DFT results

DFT (PBEsol) run on CuAu-ordered GaInSb2 finished: density = 5.630 g/cm³, mean distance to the closest neighbouring atom = 2.707 Å, a = 4.468 Å, c-axis length = 6.325 Å, minimum nearest-neighbour distance for Ga = 2.676 Å
DFT (PBEsol) run on trigonal CoCu2 (P-3m1) finished: density = 9.365 g/cm³, mean distance to the closest neighbouring atom = 2.476 Å, a = 2.476 Å, c-axis length = 6.210 Å, avg. NN distance at the Cu site (3 neighbors) = 2.476 Å
DFT (PBEsol) run on trigonal CCr3N2 (P-3m1) finished: density = 6.523 g/cm³, mean distance to the closest neighbouring atom = 2.013 Å, a = 2.863 Å, c-axis length = 14.06 Å, avg. NN distance at the Cr site (6 neighbors) = 2.026 Å
DFT (PBEsol) run on cubic Ba2O6TiZr (Fm-3m), +0.5% [001] uniaxial strain finished: density = 6.229 g/cm³, mean distance to the closest neighbouring atom = 2.174 Å, minimum first-shell coordination distance d_min of Ti = 1.980 Å, distance from Ti to its farthest first-shell neighbor = 1.995 Å, average strain perpendicular to the loading direction = -0.116 %
rev-vdW-DF2 run on trigonal hafnium trichloride (P-31m) finished: density = 5.079 g/cm³, mean distance to the closest neighbouring atom = 2.509 Å, a = 5.995 Å, c-axis length = 5.985 Å, avg. NN distance at the Hf site (6 neighbors) = 2.509 Å
DFT (PBEsol) run on tetragonal Ga2N5Sc3 (I4/mmm) finished: density = 5.432 g/cm³, mean distance to the closest neighbouring atom = 2.091 Å, a = 3.132 Å, c-axis length = 21.46 Å, avg. NN distance at the Ga site (6 neighbors) = 2.161 Å
DFT (PBE) run on monoclinic scandium oxide (C2/m) finished: density = 3.456 g/cm³, mean distance to the closest neighbouring atom = 2.018 Å, a = 13.16 Å, lattice parameter b = 3.288 Å, c-axis length = 6.330 Å, β (conventional cell) = 104.7 degrees; vs experiment: Sc2O3 (Ia-3): density 3.86 g/cm³ (calculated theoretical (pore-free) density)
DFT (PBE) run on tetragonal Hg4SSeTe2 (P4/mmm) finished: density = 9.230 g/cm³, mean distance to the closest neighbouring atom = 2.905 Å, a = 4.211 Å, c-axis length = 11.86 Å, avg. NN distance at the Hg site (6 neighbors) = 2.973 Å